Calculated properties

Formula; Space group; System; Theory; Result
TaNb₃C₂As₂; P3m1, #156; -; hybrid DFT (HSE06); volume 14.1 Å³ per atom
CdZn2S2Se; C222; +1.5% biaxial strain in the (001) plane; HISS; calculated band gap 2.33 eV
Sr₂Cd₄AlInSi₂; C2, #5; at 1 GPa; DFT (r2SCAN); lowest optical phonon at the zone centre (negative if imaginary) 50.85 cm⁻¹
Ga₄Te₅S; Cm, #8; -; DFT (PBEsol); bulk modulus 20 GPa
PbCdSSe; P6₃mc, #186; -; hybrid DFT (HSE06); volume 32.3 Å³ per atom
Hf-Zr-Ag compound HfZrAg₁₀; I4/mmm, #139; -; r2SCAN+rVV10; energy of formation 0.02 eV per atom
Ti-V-Al compound TiVAl₂; I4/mmm, #139; -; PET-MAD-S 1.6 (machine-learned potential); "elastic constant C44 109.1 GPa; Poisson's ratio (Hill average) 0.293"
HgZn₂S₂Te; P3m1, #156; -; PET-OMat-S (machine-learned potential); volume 25.5 Å³ per atom